TiC2O6 (C222, orthorhombic) by PBEsol (remark: doubtful: the cell and its end members may not have kept one structure) → mixing energy relative to TiO2 and CO2 in the P6222 structure -108.7 meV/atom